DFT results

| formula | symmetry | system | functional | remark | lowest principal value of the saddle's elastic dipole less the ground state's orientation average (positive if it expands the crystal) [eV] | middle principal value of the saddle's elastic dipole less the ground state's orientation average (positive if it expands the crystal) [eV] | highest principal value of the saddle's elastic dipole less the ground state's orientation average (positive if it expands the crystal) [eV] |
|---|---|---|---|---|---|---|---|
| wurtzite GaN | P63mc | Mo migration by the interstitial mechanism, path: the lowest for long-range travel within one plane, charge +3 | DD-r²SCAN | a change of spin could lower the barrier; the supercell may bias an open shell's anisotropy; a doubtful electronic state; not checked against measurements | 1.8 | 3.4 | 9.3 |
| hafnon (HfSiO4) | - | diffusion of interstitial iron, path: the lowest for long-range travel along one line, charge +3 | r²SCAN | the supercell may bias an open shell's anisotropy; not checked against measurements | -2.2 | 1.3 | 3.6 |